Calculated properties

1. Cs2Pu3O8(TeO3)2 (P-1): r2SCAN+U calculated E_gap 1.51 eV